DFT results

NaPt3Si2 (space group Imm2) (temperature: 1200) was studied in PET-MAD, by classical dynamics, where its average coefficient of linear thermal expansion between 300 K and 1200 K from MD simulations using a universal machine-learning potential equals 17.9 10⁻⁶/K.
Within PET-MAD, by classical dynamics, TiPd₄In₃ (space group I4/mmm) (temperature: 1200) is found to have an average coefficient of linear thermal expansion between 300 K and 1200 K from MD simulations using a universal machine-learning potential of 17.2 10⁻⁶/K.
Sc3Sb2Se (space group Immm) (temperature: 1200) was studied in PET-MAD, by classical dynamics, where its average coefficient of linear thermal expansion between 300 K and 1200 K from MD simulations using a universal machine-learning potential equals 14.5 10⁻⁶/K.
Y3As2Te (space group P-3m1) (temperature: 1200) was studied in PET-MAD, by classical dynamics, where its average coefficient of linear thermal expansion between 300 K and 1200 K from MD simulations using a universal machine-learning potential equals 11.4 10⁻⁶/K.
Within PET-MAD, by classical dynamics, BaZnBiAs (space group I4/mmm) (temperature: 1200) is found to have an average coefficient of linear thermal expansion between 300 K and 1200 K from MD simulations using a universal machine-learning potential of 24.7 10⁻⁶/K.